Computed values

formula	symmetry	theory	Debye temperature from elastic constants [K]
La₄CuAg₅	Amm2	GGA-PBEsol	168.2
YInPb₂O₇	Imma	GGA-PBEsol	376.6
Pb₄SnSeTe₄	I4/mmm	GGA-PBEsol	194.1
TaRh₂Co	Ama2	GGA-PBEsol	445.9
NiAg₃Cu₄	P2/m	GGA-PBEsol	314.6
ordered Y₂Te₀.₇₅Se₀.₂₅	Amm2	GGA-PBEsol	257.3
LaLuO3	P3m1	r²SCAN	281.2
MgLuAg₂	P4/mmm	r²SCAN	231.5
Heusler TiCo2Al	Fm-3m	r²SCAN	601.9
Ba₃SnO₄	Pmm2	r²SCAN	278.0
InAu₃O₆	P1̄	r²SCAN	284.9
Y₂FeNiGe₄	Amm2	HSE	318.1